At the r2SCAN+rVV10 level, CsMnBi in P4/nmm shows a mean atomic volume of 35.1 Å3/atom. At the r2SCAN+rVV10 level, PbHg3Au8O16 in P-4 shows a mean atomic volume of 13.2 Å3/atom. According to r2SCAN+DMFT at 600 K with no U on the anions, Mg3Ti4N7 in R3 (double counting: following, bands: r2scan, kelvin: 600, wavelength: 5000) has an E_g from paramagnetic DMFT optics of 0.0 eV, a 5000 nm optical reflectivity within DMFT of 89 %, a DMFT absorption coefficient at 5000 nm of 26.9 per μm, a conductivity spectral weight from 0 to 0.5 eV in DMFT, normalised to its band-theory value of 93 %, a share of incident solar energy absorbed by a flat surface in DMFT of 70 % and a DMFT-calculated visible light transmission (VLT) through a 10 nm metal layer of 62 %. At the r2SCAN meta-GGA level, La2HgO4 in P-3m1 shows a magnetic moment of 0.00 μB/atom. At the HSEsol level, Mg3Te2Se2 in P21/c (remark: without LO-TO splitting) shows a maximum zone-center phonon frequency (no LO-TO splitting) of 338 cm-1. At the r2SCAN+rVV10 level, In3Se4 in R-3m shows a plasma frequency anisotropy ω_p,mid/ω_p,max along the principal axes of 1, an integrated solar absorptance A_sol of an optically flat surface of 62 %, a visible light transmission (VLT) at 10 nm film thickness of 60 %, a Q_LSP (−ε′/ε″) at 633 nm of 0.00, a reflectance R at λ = 633 nm of 25 % and a polarization contrast in reflectance at 633 nm of 5 points. At the Boltzmann equation in PET-MAD, on a structure that the potential relaxed and DFT didn't level, cadmium tin diarsenide in I-42d (temperature: 300, grain: 50) shows an average lattice thermal conductivity at 300 K from the Boltzmann transport equation with a machine-learned potential of 10.30 W/(m·K), a maximum directional lattice thermal conductivity κ_lat at T = 300 K (BTE with MLIP force constants) of 10.49 W/(m·K), a smallest eigenvalue of κ_lat (ML potential, phonon BTE, T = 300 K) of 10.20 W/(m·K), a max-to-min anisotropy ratio of the phonon thermal conductivity at 300 K from BTE calculations with a machine-learned force field of 1.03, an average lattice thermal conductivity without isotope scattering at 300 K from the Boltzmann transport equation with a machine-learned interatomic potential of 10.46 W/(m·K) and a phonon ⟨Γ/ω⟩ at 300 K (MLIP, BTE) of 1.46 %. In experiments on it, the thermal conductivity is 4 W/(m K) (298 K). At the derived from displacements and Berry phases for the dielectric response (r2SCAN+U) level, CaFeSbO5 in C2/c shows a lowest polar phonon frequency of 83 cm-1. At the r2SCAN meta-GGA level, PbRe2O8 in P-3 shows a D_calc of 5.96 g cm⁻³, an energy relative to the most stable decomposition products of -166 meV/atom and a cohesive energy of 5.44 eV per atom. In the lab, PbRe2O8 (phase not stated) shows a density of 6.93 g/cm³. According to r2SCAN meta-GGA, Au5CdSi in P4/mmm has a magnetic moment of 0.00 μB/atom. According to r2SCAN meta-GGA, Nb7O12F9 in R-3 has a √⟨v_F²⟩ of 1.87 10⁵ m/s. At the r2SCAN meta-GGA level, Pd16B3 in C2/c shows a G of 44 GPa and a Young's modulus (Y) of 122 GPa.